Formula	Case	Theory	Remark	Lowest harmonic normal-mode frequency within the band [cm^-1]	Harmonic wave number of the uppermost mode in the band [cm^-1]	Harmonic vibrational wavenumber for light polarised along the surface normal [cm^-1]	Infrared absorption wavenumber (harmonic approx., in-plane field) [cm^-1]
amorphous SiO2 with a surface OH density of 4.1 nm⁻²	band of the O-H stretch of hydrogen-bonded OH bonded to Si (the higher in wavenumber of 2 such; 2 modes per cell), supercell cross-section 1.5 nm²	r²SCAN+rVV10	such values missed their lab check in r2SCAN+rVV10; one small patch, and a learned potential made the glass	3605	3619	3606	3611